DFT results

With r²SCAN+U, we obtain for BiCrO3 in C2/c (at 600 K) a cutoff frequency for 50% of the phonon heat transport of 47 cm-1 and a cutoff frequency for 90% of the phonon heat transport of 273 cm-1.